Calculated properties

According to r2SCAN with HSE06 band edges, O-site N in LN-type ZnTiO3 has a transition level above valence band (0/-1) of 1.67 eV and a transition level below conduction band (0/-1) of 2.90 eV. According to DFT-HSE06, GaS (space group P63/mmc) has a computed layer band gap of 3.26 eV. At the DD-RSH-CAM level, As-site Te in CaGa2As2 (space group P63/mmc) shows a transition level above valence band (+1/0) of 0.48 eV and a transition level below conduction band (+1/0) of 0.01 eV. At the r2SCAN with HSE06 band edges level, Eu on Ca's site in CaAl2O(BO3)2 (space group R-3c) shows a zero phonon line (electron capture at charge +1) of 3.78 eV, a relaxation energy (electron capture at charge +1) of 0.95 eV, a mean phonon energy (electron capture at charge +1) of 85 meV, a lower bound on the Huang Rhys factor (electron capture at charge +1) of 11.3, a classical barrier to nonradiative capture (electron capture at charge +1) of 2.09 eV and an emission peak if radiative (electron capture at charge +1) of 2.82 eV. At the r2SCAN with HSE06 band edges level, interstitial Ag in AgScSe2 (space group P-3m1) shows a transition level above valence band (+1/0) of 1.50 eV and a transition level below conduction band (+1/0) of 0.02 eV. According to DD-RSH-CAM, Li on Be's site in chalcopyrite BeSnAs2 (space group I-42d) has a transition level above valence band (0/-1) of 0.03 eV and a transition level below conduction band (0/-1) of 1.30 eV. According to r2SCAN+rVV10 with HSE06 band edges, Sb-site Si in SbOF3 (space group P-1) (2i position, fractional coordinates 0.03, 0.03, 0.21) (remark: further charges may be stable) has a zero phonon line (electron capture at charge 0) of 2.24 eV, a relaxation energy (electron capture at charge 0) of 2.30 eV, a mean phonon energy (electron capture at charge 0) of 60 meV and a classical barrier to nonradiative capture (electron capture at charge 0) of 0.00 eV. According to r2SCAN with HSE06 band edges, interstitial H in Rb2Na3ReO6 (space group C2/m) (remark: further charges may be stable) has a unpaired electrons (charge +1) of 0.00 and a unpaired electrons (charge 0) of 1. At the r2SCAN with HSE06 band edges level, Ge-site Ni in ordered BeGeAs1.5P0.5 (space group C2) shows an emission width at 300 K (hole capture at charge -2) of 0.19 eV. At the DFT-r2SCAN level, a BaAgSF(101) slab (space group P4/nmm) (terminated by S over AgF) shows a surface energy of 0.61 J/m2. At the r2SCAN+rVV10 level, V2CTe2 (space group R-3m) shows an exfoliation energy of 23.0 meV/Å², an exfoliation energy of 42 meV/atom, an exfoliation energy from a better stacking of 26.5 meV/Å², a layer states at Fermi level of 0.40 per eV per atom and a layer work function of 4.46 eV. At the r2SCAN with HSE06 band edges level, O vacancy in Hf3TiO8 (space group P-1) (site 2i at 0.43 0.66 0.92, in the growth that favours it most) (remark: further charges may be stable) shows a formation energy with Fermi level in mid gap of -0.39 eV. According to DFT-HSE06, a vacant Mg site in ordered Mg0.125Zn0.875Se (space group F-43m) (remark: further charges may be stable) has a transition level above valence band (+3/+2) of 0.04 eV, a transition level below conduction band (+3/+2) of 2.45 eV, a transition level above valence band (+2/0) of 0.47 eV, a transition level below conduction band (+2/0) of 2.01 eV, a transition level above valence band (0/-1) of 0.77 eV and a transition level below conduction band (0/-1) of 1.72 eV. At the DD-RSH-CAM level, Si on Se's site in SiSe2 (space group P21/c) (site 4e at 0.16 0.03 0.2) shows a transition level above valence band (+2/+1) of 0.33 eV, a transition level below conduction band (+2/+1) of 3.44 eV, a transition level above valence band (+1/0) of 0.92 eV, a transition level below conduction band (+1/0) of 2.85 eV, a transition level above valence band (0/-1) of 2.71 eV and a transition level below conduction band (0/-1) of 1.05 eV. According to r2SCAN+rVV10, a random substitutional alloy of CdxMn1−xSe (x = 0.75) (space group F-43m) has a mean sizes of spin moments in atomic spheres (Mn) of 4.30 μB. According to r2SCAN with HSE06 band edges, a vacant Te site in BaWTeO5F2 (space group P21/c) (at the allowed chemical potentials that minimize its formation energy) (remark: further charges may be stable) has a formation energy with Fermi level in mid gap of 3.93 eV.